Calculated properties

According to r²SCAN with HSE06 band edges, interstitial Ta (Taᵢ) in GaAl₇N₈ (Cm) (ordered compound, μ_i set to the pure elements) (remark: a lower state may be missing; an unsure finite-size correction; not checked against measurements) has an energy of defect formation with the Fermi level at the gap centre of 9.21 eV and a favored charge state for the Fermi level at the gap center of 3 e.
At the rev-vdW-DF2 with HSE06 band edges level, a C atom occupying a Ti lattice site (CTi) in tetragonal barium titanate (μ_i = μ_i(pure element) for every species) (remark: the perfect host is probably unstable at 0 K; not checked against measurements) shows an energy of defect formation with the Fermi level at the gap centre of 6.67 eV and a favored charge state for the Fermi level at the gap center of 0.00 e.
According to HSE06, Zr on Ta's site in ferroelectric LiTaO3 (R3c) (with the pure elements as reservoirs) (remark: a hybrid suits this metal reservoir poorly; not checked against measurements) has an energy of defect formation with the Fermi level at the gap centre of -0.14 eV, a favored charge state for the Fermi level at the gap center of -1 e, an energy of formation for net charge +3 with the electron chemical potential at the VBM of -1.84 eV and an energy of formation for net charge -1 with the electron chemical potential at the VBM of 2.61 eV.
At the rev-vdW-DF2 with HSE06 band edges level, interstitial H in In3AlAs4 (P-43m) (an ordered alloy, with the pure elements as reservoirs) (remark: a lower state may be missing; not checked against measurements) shows an energy of defect formation with the Fermi level at the gap centre of 0.98 eV and a favored charge state for the Fermi level at the gap center of 1 e.
According to rev-vdW-DF2 with HSE06 band edges, interstitial Ta (Taᵢ) in germanium (μ_i = μ_i(pure element) for every species) (remark: an unsure finite-size correction; a lower state may be missing; not checked against measurements) has an energy of defect formation with the Fermi level at the gap centre of 4.02 eV and a favored charge state for the Fermi level at the gap center of 1 e.
According to HSE06, interstitial Co (Coᵢ) in cubic perovskite strontium titanate (μ_i = μ_i(pure element) for every species) (remark: a lower state may be missing; a hybrid suits this metal reservoir poorly; not checked against measurements) has an energy of defect formation with the Fermi level at the gap centre of 0.83 eV, a favored charge state for the Fermi level at the gap center of 2 e, an energy of formation for net charge +3 with the electron chemical potential at the VBM of -3.95 eV, an energy of formation for net charge +2 with the electron chemical potential at the VBM of -2.50 eV and an energy of formation for net charge +1 with the electron chemical potential at the VBM of 0.41 eV.
According to rev-vdW-DF2 with HSE06 band edges, Ce on Zr's site in ZrO2 (Pca21) (with the pure elements as reservoirs) (remark: not checked against measurements) has an energy of defect formation with the Fermi level at the gap centre of 0.67 eV and a favored charge state for the Fermi level at the gap center of 0.00 e.
At the HSE06 level, a Sb atom occupying an Al lattice site (SbAl) in CuAu-ordered GaAlAs₂ (ordered compound, μ_i set to the pure elements) (remark: not checked against measurements) shows an energy of defect formation with the Fermi level at the gap centre of 2.88 eV, a favored charge state for the Fermi level at the gap center of 2 e, an energy of formation for net charge +2 with the electron chemical potential at the VBM of 1.03 eV, an energy of formation for net charge +1 with the electron chemical potential at the VBM of 1.97 eV and an energy of formation for net charge 0 with the electron chemical potential at the VBM of 3.29 eV.